Computed values

According to r²SCAN+U, CuMn2O4 (space group Imma) has an enthalpy of formation of -1.65 eV atom⁻¹.

According to DFT (r2SCAN), CaFe$_{2}$ScN$_{3}$ (space group Pmmn) has an enthalpy of formation of -1.00 eV atom⁻¹.

According to r²SCAN+U, Cu2Sc2O5 (space group I41/amd) has an enthalpy of formation of -2.27 eV atom⁻¹.

At the DFT (r2SCAN) level, LaCu$_{2}$Au$_{4}$ (space group Pnma) shows an enthalpy of formation of -0.43 eV atom⁻¹.

At the DFT (r2SCAN) level, Co$_{4}$BeSi$_{8}$ (space group Pm$\bar{3}$m) shows an enthalpy of formation of -0.28 eV atom⁻¹.

According to DFT (r2SCAN), NaTaWN$_{4}$ (space group P$\bar{1}$) has an enthalpy of formation of -0.80 eV atom⁻¹.

According to r²SCAN+U, BaTi$_{8}$O$_{16}$ (space group C2/c) has an enthalpy of formation of -3.32 eV atom⁻¹.

At the r²SCAN+rVV10 level, CuHfTaTe5 (space group C2/m) shows an enthalpy of formation of -0.54 eV atom⁻¹.

According to DFT (r2SCAN), Cd4BeO5 (space group I41/amd) has an enthalpy of formation of -1.39 eV atom⁻¹.

According to hybrid DFT (HSE06), LiSi$_{2}$N$_{3}$ (space group P6$_{1}$) has an enthalpy of formation of -1.17 eV atom⁻¹.

According to r²SCAN+U, YTi$_{2}$O$_{5}$ (space group Cc) has an enthalpy of formation of -3.42 eV atom⁻¹.

At the r²SCAN+rVV10 level, ZnGaSe$_{2}$ (space group Pnnm) shows an enthalpy of formation of -0.67 eV atom⁻¹.

At the r²SCAN+rVV10 level, Sn$_{2}$BiF (space group P1) shows an enthalpy of formation of -0.85 eV atom⁻¹.

At the DFT (r2SCAN) level, PdRuMoO$_{6}$ (space group P1) shows an enthalpy of formation of -1.38 eV atom⁻¹.

At the DFT (r2SCAN) level, CaTa$_{2}$S$_{6}$ (space group P$\bar{3}$) (non-spin-polarized) shows an enthalpy of formation of -1.36 eV atom⁻¹.

According to DFT (r2SCAN), ScAlTiO$_{5}$ (space group C2/c) has an enthalpy of formation of -3.40 eV atom⁻¹.